First-principles data

Formula, Symmetry, Case, Method, Result
RhCuAl4, I422, -, PET-MAD-S 1.6 (machine-learned potential), enthalpy of formation -0.4 eV/atom
LiCu2F5, Cmcm, "(001) surface, 9.7 Å film", HSE06, maximum atom-resolved spin moment 0.827 μB
PbSbAsO6, P312, "(11-20) face, 7.8 Å film", vdW-DF, computed energy band gap 2.4 eV
ordered Ga1.5Al0.5NP, Cm, "neutral hydrogen in an interstitial position (H_i), 32-atom cell, from the pure elements", PBEsol, formation enthalpy 0.7 eV